Calculated properties

| Formula | Symmetry | System | Functional | Electronic density of states near the Fermi level (within about 0.2 eV) [states/eV per atom] |
|---|---|---|---|---|
| BaCu2As2 | P4/mmm | on the lattice of BaPd2As2 | rSCAN | 0.351 |